| Formula | Space group | Functional | Remark | Calculated band gap [eV] |
|---|---|---|---|---|
| ScTi2Co2 | I4/mmm | r²SCAN | - | 0.00 |
| Au<sub>2</sub>Zn<sub>2</sub>Al | Cmc2<sub>1</sub>, No. 36 | r²SCAN | - | 0.00 |
| Sr3Nb5O15 | P4/mbm | r²SCAN | - | 0.00 |
| ordered Cs<sub>0.25</sub>Na<sub>0.75</sub>NO<sub>3</sub> | R32, No. 155 | HSE | - | 4.81 |
| Ba2Mg4AgGe3 | P-4m2 | r²SCAN | - | 0.00 |
| K<sub>2</sub>MoBrCl<sub>6</sub> | P1, No. 1 | HSE | - | 1.33 |
| ZrAl<sub>4</sub>C<sub>4</sub> | P-3m1, No. 164 | HSE | - | 0.00 |
| SrZnPoO<sub>5</sub> | C2/c, No. 15 | HSE | - | 2.04 |
| C<sub>8</sub>H<sub>24</sub>O<sub>4</sub>P<sub>2</sub>S | P4<sub>2</sub>/nmc, No. 137 | HSE | - | 5.79 |
| Rb<sub>3</sub>MnF<sub>7</sub> | P4/mbm, No. 127 | r2SCAN+U | - | 2.68 |
| ScAu<sub>6</sub>Zn<sub>5</sub> | Cmmm, No. 65 | r²SCAN | - | 0.00 |
| SrEuCl4 | P4/mmm | HSE | - | 3.74 |
| RbBaCrO4 | Pnma | r2SCAN+U | - | 0.40 |
| Ba2CaMnN4 | Pbca | r²SCAN | - | 0.00 |
| MgHgS2 | R3m | HSE | - | 1.69 |
| HfNbO4 | P21/c | GW (G0W0 from HSE06) | - | 1.87 |
| CsK2F3 | P-3m1 | HSE | - | 7.87 |
| Cs<sub>4</sub>PdP<sub>2</sub>S<sub>8</sub> | P-1, No. 2 | HSE | - | 2.88 |
| BaSm<sub>2</sub>S<sub>4</sub> | Pnma, No. 62 | HSE | 4f levels left out | 2.55 |
| Li<sub>2</sub>BaP<sub>4</sub> | Fddd, No. 70 | HSE | - | 0.37 |
| AcH<sub>2</sub>F<sub>6</sub> | C2/m, No. 12 | HSE | - | 4.04 |
| C12H30I4N2 | C2/m | HSE | - | 2.81 |
| Li2RuF6 | P42/mnm | GW (G0W0 from r2SCAN) | - | 3.96 |
| Pd<sub>6</sub>SnBi<sub>2</sub> | I4mm, No. 107 | r²SCAN | - | 0.00 |